DFT results

Calculations on Bi4O4Cl3Br (Amm2) (+3% biaxial strain in the (001) plane) with vdW-DF2 yield a me* of 0.41 m_e.

With GGA-PBE, we obtain for BaPbZr2O6 (Pmm2) a me* of 0.69 m_e.

With SCAN, we obtain for ordered InSe0.75S0.25 (P3m1) (P3m1-ordered, unlike-pair fraction 0%) a me* of 0.11 m_e.

With GGA-PBEsol, we obtain for thortveitite (Sc2Si2O7) (C2/m) (ε_biax = -1% in the (001) plane) a me* of 1.94 m_e.

Calculations on Hf2Zr3O10 (I4/mmm) (+2.4% biaxial strain in the (001) plane) with GGA-PBEsol yield a me* of 0.79 m_e.

With GGA-PBEsol, we obtain for MgZnAl4S8 (F-43m) a me* of 0.40 m_e.

Calculations on ZrGeO4 (Pmn21) with PBE+U yield a me* of 0.37 m_e.

Calculations on bronze-phase TiO2 with r²SCAN yield a me* of 2.11 m_e. When TiO2 (anatase, I41/amd) is measured, the electron mass is 1 m_e (approximate).

With GFN1-xTB (tight binding), we obtain for ZrS2 (P21/c) (+0.75% uniaxial strain along [001]) (remark: doubtful) a me* of 3.37 m_e.

Calculations on rutile ZnF2 (+3% [001] uniaxial strain, lateral dimensions fixed) with GGA-PBE yield a me* of 0.43 m_e.

Calculations on Ge2ZrTiO6 (Amm2) with GGA-PBE (remark: doubtful) yield a me* of 1.33 m_e.

Calculations on a 2D sheet of ordered GaSe0.5S0.5 with r²SCAN yield a me* of 0.24 m_e.

With GGA-PBEsol, we obtain for ordered Hf0.5Zr0.5O2 (R-3m) (cell parameters taken from HfTiO4) a me* of 0.73 m_e.

With PBE+D3(BJ), we obtain for NaH4BO4 (P21/c) (P = 2 GPa) a me* of 0.54 m_e.

With GGA-PBEsol, we obtain for ScLaO3 (R32) a me* of 0.90 m_e.

With GGA-PBE, we obtain for Li6TeO6 (R-3) (ε_biax = +2.4% in the (0001) plane) a me* of 0.72 m_e.

Calculations on chrysoberyl (BeAl2O4) with MS2 yield a me* of 0.40 m_e.

Calculations on CaPbSn2O6 (P4/mmm) with GGA-PBE yield a me* of 0.23 m_e.

With GGA-PBE, we obtain for Sc2S2Se (I-4m2) a me* of 0.31 m_e.

With r²SCAN, we obtain for ordered Ga0.5Al0.5N (P3m1) a me* of 0.25 m_e.

With DFT-LDA, we obtain for NaPO3 (R-3c) a me* of 1.06 m_e.

Calculations on ordered W0.5Mo0.5O3 (P21) with GGA-PBE (remark: doubtful) yield a me* of 0.44 m_e.

Calculations on SnSi3CGe3 (Cm) with GLLB-SC yield a me* of 0.25 m_e.

Calculations on Ga2AlAsSb2 (P3m1) with PBE+D3(BJ) (remark: doubtful: the gap is so narrow that the bands may be inverted) yield a me* of 0.05 m_e.

Calculations on AlBP2 (Pm) (+0.5% [001] uniaxial strain) with GGA-PBE yield a me* of 0.38 m_e.

With GGA-PBEsol, we obtain for Ba2PbHfO6 (Fm-3m) (cell parameters taken from Ba2PbTiO6) (remark: doubtful) a me* of 0.40 m_e.

With DFT-LDA, we obtain for GaAl5PAs5 (Cm) (remark: doubtful) a me* of 0.32 m_e.

With mBJ, we obtain for Mg4CuGaO6 (P2/m) a me* of 0.54 m_e.

With GGA-PBE, we obtain for HfGeO4 (P-421m) a me* of 0.40 m_e.

Calculations on SrAl2TiO6 (P4/mmm) with GGA-PBE yield a me* of 0.89 m_e.

Calculations on Si3CO8 (C2) (ε_biax = +0.75% in the (001) plane) with GGA-PBEsol yield a me* of 0.53 m_e.

Calculations on a 2D sheet of W3S4Se2 (+1.2% equibiaxial in-plane strain) with GLLB-SC yield a me* of 0.29 m_e.